Computed values

Within r2SCAN meta-GGA, the (100) surface of Lu2Mo3O12 (space group Pbcn) (remark: on (100), next to Mo and O) is found to have a barrier to splitting adsorbed H2 in r2SCAN of 1.89 eV, a barrier to splitting gaseous H2 in r2SCAN of 1.717 eV, an energy of H2's fragments side by side in r2SCAN of 1.01 eV and a transition-state energy for splitting H2 in r2SCAN of 1.72 eV.

rhombohedral Mn7F16 (space group R-3) was studied in r2SCAN+U, where its density equals 3.64 g/cm³ and its energy above competing phases equals 30 meV/atom.